crystal, system, method, remark, activation barrier (from the adsorbed state) [eV], transition-state energy (relative to the separated reactants) [eV], reaction energy (from the separated reactants to the adsorbed products) [eV], reaction energy (from the separated reactants to the separated products) [eV], "reaction energy (from the separated reactants to the separated products, with the surface annealed) [eV]", desorption energy of the gaseous product [eV]
"amorphous SiO2 with 4.1 OH per nm², carrying the product of O-H* + Mo(cht)(CO)3 → O-Mo(CO)3(cht·H)*", "reaction Mo(CO)3(cht·H)* + H2 → MoH(CO)3* + cht·H2, in-plane cell area 1.45 nm²", rev-vdW-DF2//r2SCAN+rVV10, not checked against measurements; one patch of a glass that a learned potential made; the slab has a lower form, 1.17, 1.03, 0.20, 1.28, 0.96, 1.07